Simulation summary

[PBEsol] Ga3BP4 (P-43m): mean electron mass = 0.28 m_e
[RPBE] ordered Ga0.5Al0.5N (P3m1), (0001) biaxial strain, ε = -1.2%: mean electron mass = 0.23 m_e